Task: estimate the MACE-MPA-0 (machine-learned potential) result for trigonal Pb₃S₂Se (space group P-3m1, no. 164).
Answer: shear modulus (Hill average) 23.51 GPa, Young's modulus (Hill average) 60.52 GPa, elastic constant C11 76.81 GPa, elastic constant C12 27.73 GPa, elastic constant C13 37.38 GPa and elastic constant C33 68.32 GPa

Q: What does PBE+D3(BJ) give for a sheet of ZrSeTe (space group P3m1) (1 layer)?
A: The density of states within about 0.2 eV of the Fermi level is 0.262 states/eV per atom.

Q: What does PBEsol give for monoclinic ClH₃Li₄O₃ (space group P2₁/m, no. 11) (remark: doubtful)?
A: The hole mass (harmonic mean over directions) is 4.342 m_e.

Task: estimate the LDA result for a 2D slab of As₄S₃Se₃ (remark: doubtful).
Answer: ionization potential 5.50 eV

Task: estimate the PBE result for Na2In3Sn2Pb (space group Pmmm).
Answer: density 6.373 g/cm³, mean distance to the nearest neighbour 3.344 Å, lattice constant a 4.690 Å, lattice constant b 4.814 Å, lattice constant c 9.637 Å and mean distance from Pb to its 12 nearest neighbours 3.392 Å

Q: What does PBE give for Al6Sb2PAs3 (space group Cm)?
A: The hole mass (harmonic mean over directions) is 0.240 m_e and the energy of mixing from Al2PAs and Al2SbAs in the R3m structure is 0.641 meV/atom.

Q: What does PBE give for tetragonal O₄SiSn (space group I4₁md, no. 109)?
A: The volume is 10.4 Å³ per atom.

Q: What does PBE give for tetragonal B₂Nb₃(100) (space group P4/mbm, no. 127) (9.3-Å-thick slab)?
A: The density of states within about 0.2 eV of the Fermi level is 0.547 states/eV per atom.

Q: What does LDA give for wurtzite GaP(10-10) (9.9-Å-thick slab)?
A: The mean distance to the nearest neighbour is 2.294 Å, the distance between the film's outermost nuclei is 8.096 Å and the shortest distance between two atoms is 2.233 Å.

Q: What does PBE give for WC-type MoN(11-20) (space group P-6m2, no. 187) (10.0-Å-thick slab)?
A: The work function is 4.27 eV.
In experiments on MoN (phase not stated), the work function is 5.33 eV (capacitor top electrode material).

Q: What does PBEsol give for cubic Ag₃Pt(111) (space group Pm-3m, no. 221) (4.6-Å-thick slab)?
A: The mean distance to the nearest neighbour is 2.759 Å, the distance between the film's outermost nuclei is 2.424 Å and the shortest distance between two atoms is 2.759 Å.

Q: What does PBEsol give for rhombohedral FeLiO₂(11-20) (space group R-3m, no. 166) (5.6-Å-thick slab)?
A: The mean distance to the nearest neighbour is 1.901 Å, the distance between the film's outermost nuclei is 4.125 Å and the shortest distance between two atoms is 1.874 Å.